In2YKCl6 in R3, #146; DFT-HSE06; a-axis length: 7.781 Å; D_calc: 2.771 g/cm^3; average nearest-neighbour interatomic distance: 2.794 Å; min. Cl–1NN distance: 2.626 Å; longest Cl–neighbour distance in the first coordination sphere: 2.665 Å
Al6NbTi in Cmme, #67, 6 GPa; DFT-r2SCAN; a-axis length: 5.333 Å; length of lattice vector b: 8.444 Å; lattice constant c: 10.66 Å; D_calc: 4.186 g/cm^3; average nearest-neighbour interatomic distance: 2.655 Å; min. Al–1NN distance: 2.641 Å
PdSrSb2O6 in R3, #146; DFT-PBEsol; a-axis length: 5.926 Å; lattice constant c: 14.28 Å; D_calc: 6.119 g/cm^3; average nearest-neighbour interatomic distance: 2.087 Å
Al3Ga3N5P in Pmm2, #25; DFT-r2SCAN; a-axis length: 3.270 Å; length of lattice vector b: 3.275 Å; lattice constant c: 13.64 Å; D_calc: 4.446 g/cm^3; average nearest-neighbour interatomic distance: 1.962 Å; min. Ga–1NN distance: 1.964 Å